Simulation summary

## rhombohedral BeHg4S5 [R3m]
hybrid DFT (HSE06) results
calculated minimum direct band gap: 0.832 eV